r2SCAN+rVV10, against HSE06's band edges gives C substituting for N in hexagonal BN (P63/mmc, #194) a depth of C's deepest level of 2.38 eV and a defect's acceptor level, above the valence-band top of 2.38 eV.